Simulation summary

Q: What does PET-MAD-S 1.6 (machine-learned potential) give for Mo2NbW5 intermetallic [Cmmm] (keeping the Ta2NbW5 lattice)?
A: The Hill-averaged shear modulus GH is 91.76 GPa, the Hill-averaged Young's modulus is 236.8 GPa, the Poisson's ratio νH in the Hill approximation is 0.290, the aggregate compressional wave velocity VP is 4.547 km/s, the transverse sound velocity vt of the polycrystalline aggregate is 2.473 km/s and the Debye temperature (elastic) is 321.6 K.

Q: What does PET-MAD-S 1.6 (machine-learned potential) give for In6N3As2Sb [Cm]?
A: The Hill-averaged shear modulus GH is 31.21 GPa, the Hill-averaged Young's modulus is 82.58 GPa, the Poisson's ratio νH in the Hill approximation is 0.323, the HV (empirical estimate) is 4.712 GPa, the aggregate compressional wave velocity VP is 4.355 km/s and the transverse sound velocity vt of the polycrystalline aggregate is 2.226 km/s.

Task: estimate the DFT-LDA result for Zn2Al2S2Se3 [P-3m1].
Answer: Hill-averaged shear modulus GH 25.56 GPa, Hill-averaged Young's modulus 66.22 GPa, elastic constant C11 118.1 GPa, elastic constant C12 45.96 GPa and elastic constant C13 24.03 GPa

Q: What does DFT (PBEsol) give for Ti2Al3Co3 intermetallic [R-3m]?
A: The Hill-averaged shear modulus GH is 92.07 GPa, the Hill-averaged Young's modulus is 230.9 GPa, the elastic constant C11 is 292.0 GPa, the elastic constant C12 is 82.92 GPa, the elastic constant C13 is 85.14 GPa and the elastic constant C33 is 317.4 GPa.

Task: estimate the DFT (PBEsol) result for Rb4BeAsP [Cm].
Answer: Hill-averaged shear modulus GH 7.41 GPa, Hill-averaged Young's modulus 19.28 GPa, highest phonon frequency at q = 0 for the cell used in the calculation 814.0 cm⁻¹, ΔE relative to the R3m configuration -0.562 meV/atom, Poisson's ratio νH in the Hill approximation 0.300 and aggregate compressional wave velocity VP 2.943 km/s

Q: What does SevenNet-0 (machine-learned potential) give for IrCu5 intermetallic [Cmmm]?
A: The Hill-averaged shear modulus GH is 44.64 GPa, the Hill-averaged Young's modulus is 122.4 GPa, the Poisson's ratio νH in the Hill approximation is 0.371, the aggregate compressional wave velocity VP is 4.353 km/s, the transverse sound velocity vt of the polycrystalline aggregate is 1.971 km/s and the Debye temperature (elastic) is 286.8 K.

Task: estimate the DFT (r2SCAN) result for LaHfNbO6 (lanthanum hafnium niobium oxide) [P312].
Answer: Hill-averaged shear modulus GH 57.37 GPa, Hill-averaged Young's modulus 151.9 GPa, elastic constant C11 280.9 GPa, elastic constant C12 143.0 GPa and elastic constant C13 95.30 GPa

Task: estimate the PET-OMat-S (machine-learned potential) result for Pt6Pd5Si (platinum palladium silicide) [Cmmm].
Answer: Hill-averaged shear modulus GH 31.04 GPa, Hill-averaged Young's modulus 88.68 GPa, Poisson's ratio νH in the Hill approximation 0.429, aggregate compressional wave velocity VP 3.964 km/s, transverse sound velocity vt of the polycrystalline aggregate 1.401 km/s and Debye temperature (elastic) 191.6 K

Task: estimate the PET-OMat-S (machine-learned potential) result for NbCr2InB4 [Pmmm].
Answer: Hill-averaged shear modulus GH 87.42 GPa, Hill-averaged Young's modulus 223.4 GPa, Poisson's ratio νH in the Hill approximation 0.278, aggregate compressional wave velocity VP 6.355 km/s, transverse sound velocity vt of the polycrystalline aggregate 3.524 km/s and Debye temperature (elastic) 534.2 K

Q: What does PET-OMAD-S (machine-learned potential) give for CaCdV2O7 [C2]?
A: The Hill-averaged shear modulus GH is 27.23 GPa, the Hill-averaged Young's modulus is 73.58 GPa, the Poisson's ratio νH in the Hill approximation is 0.351, the aggregate compressional wave velocity VP is 5.531 km/s, the transverse sound velocity vt of the polycrystalline aggregate is 2.649 km/s and the Debye temperature (elastic) is 365.8 K.

Q: What does PET-OMat-S (machine-learned potential) give for HfNbLiCuSn4 [Pmm2]?
A: The Hill-averaged shear modulus GH is 45.52 GPa, the Hill-averaged Young's modulus is 116.6 GPa, the Poisson's ratio νH in the Hill approximation is 0.281, the aggregate compressional wave velocity VP is 4.179 km/s, the transverse sound velocity vt of the polycrystalline aggregate is 2.306 km/s and the Debye temperature (elastic) is 282.8 K.

Q: What does DFT (r2SCAN) give for Zr5SnN8 (zirconium tin nitride) [F-43m]?
A: The Hill-averaged shear modulus GH is 97.89 GPa, the Hill-averaged Young's modulus is 254.1 GPa, the elastic constant C11 is 310.4 GPa, the elastic constant C12 is 159.2 GPa and the elastic constant C44 is 116.4 GPa.

Q: What does SevenNet-l3i5 (machine-learned potential) give for Y2O (yttrium oxide) [P-3m1]?
A: The Hill-averaged shear modulus GH is 45.47 GPa, the Hill-averaged Young's modulus is 115.3 GPa, the elastic constant C11 is 122.8 GPa, the elastic constant C12 is 39.22 GPa, the elastic constant C13 is 55.50 GPa and the elastic constant C33 is 241.4 GPa.

Task: estimate the PET-OMat-S (machine-learned potential) result for NiSeTe [P213].
Answer: Hill-averaged shear modulus GH 34.41 GPa, Hill-averaged Young's modulus 90.06 GPa, elastic constant C11 131.4 GPa, elastic constant C12 51.86 GPa, elastic constant C44 31.23 GPa and Poisson's ratio νH in the Hill approximation 0.308

Q: What does MACE-MPA-0 (machine-learned potential) give for Y3Ni2Au3 intermetallic [P-62m]?
A: The Hill-averaged shear modulus GH is 38.56 GPa, the Hill-averaged Young's modulus is 101.2 GPa, the elastic constant C11 is 150.7 GPa, the elastic constant C12 is 67.88 GPa, the elastic constant C13 is 68.43 GPa and the elastic constant C33 is 109.6 GPa.

Task: estimate the SevenNet-0 (machine-learned potential) result for SrCaCuO2F2 [Cmcm] (keeping the SrPbCuO2F2 lattice).
Answer: Hill-averaged shear modulus GH 35.47 GPa, Hill-averaged Young's modulus 89.90 GPa, Poisson's ratio νH in the Hill approximation 0.267, aggregate compressional wave velocity VP 5.236 km/s, transverse sound velocity vt of the polycrystalline aggregate 2.950 km/s and Debye temperature (elastic) 394.4 K

Q: What does EAM (force field) give for Cu7Au2 intermetallic [P-31m]?
A: The Hill-averaged shear modulus GH is 19.03 GPa, the Hill-averaged Young's modulus is 54.08 GPa, the elastic constant C11 is 153.8 GPa, the elastic constant C12 is 96.42 GPa, the elastic constant C13 is 86.00 GPa and the elastic constant C33 is 178.6 GPa.

Task: estimate the PET-MAD-S 1.6 (machine-learned potential) result for V2PdAuS4 (vanadium palladium gold sulfide) [P312].
Answer: Hill-averaged shear modulus GH 51.80 GPa, Hill-averaged Young's modulus 135.2 GPa, highest phonon frequency at q = 0 for the cell used in the calculation 495.8 cm⁻¹, ΔE relative to the P-3m1 configuration -2.890 meV/atom, Poisson's ratio νH in the Hill approximation 0.305 and aggregate compressional wave velocity VP 5.231 km/s

Q: What does SevenNet-0 (machine-learned potential) give for Ag5Al4 intermetallic [P-1]?
A: The Hill-averaged shear modulus GH is 13.69 GPa, the Hill-averaged Young's modulus is 39.10 GPa, the Poisson's ratio νH in the Hill approximation is 0.428, the aggregate compressional wave velocity VP is 3.938 km/s, the transverse sound velocity vt of the polycrystalline aggregate is 1.396 km/s and the Debye temperature (elastic) is 183.7 K.

Q: What does DFT (r2SCAN) give for 2H delafossite InAgO2?
A: The Hill-averaged shear modulus GH is 31.65 GPa, the Hill-averaged Young's modulus is 87.66 GPa, the elastic constant C11 is 181.9 GPa, the elastic constant C12 is 75.00 GPa and the elastic constant C13 is 87.25 GPa.

Q: What does PET-MAD-S 1.6 (machine-learned potential) give for La6CuPdAl6Si4 [P-62m]?
A: The Hill-averaged shear modulus GH is 26.79 GPa, the Hill-averaged Young's modulus is 70.84 GPa, the elastic constant C11 is 77.63 GPa, the elastic constant C12 is 54.40 GPa, the elastic constant C13 is 54.48 GPa and the elastic constant C33 is 133.0 GPa.

Task: estimate the MACE-MPA-0 (machine-learned potential) result for Mg6ZnAl intermetallic [Cmmm] (Cmmm-ordered).
Answer: Hill-averaged shear modulus GH 20.58 GPa, Hill-averaged Young's modulus 53.58 GPa, highest phonon frequency at q = 0 for the cell used in the calculation 256.2 cm⁻¹, ΔE relative to the P4/mmm configuration 0.143 meV/atom, Poisson's ratio νH in the Hill approximation 0.302 and aggregate compressional wave velocity VP 5.508 km/s

Q: What does PET-OMat-S (machine-learned potential) give for MgLuCu2 intermetallic [Fm-3m]?
A: The Hill-averaged shear modulus GH is 23.59 GPa, the Hill-averaged Young's modulus is 63.63 GPa, the elastic constant C11 is 95.47 GPa, the elastic constant C12 is 57.43 GPa, the elastic constant C44 is 27.24 GPa and the Poisson's ratio νH in the Hill approximation is 0.349.

Task: estimate the SevenNet-l3i5 (machine-learned potential) result for Nb2W3Pt intermetallic [Cmmm].
Answer: Hill-averaged shear modulus GH 49.94 GPa, Hill-averaged Young's modulus 140.3 GPa, Poisson's ratio νH in the Hill approximation 0.404, aggregate compressional wave velocity VP 4.471 km/s, transverse sound velocity vt of the polycrystalline aggregate 1.793 km/s and Debye temperature (elastic) 237.0 K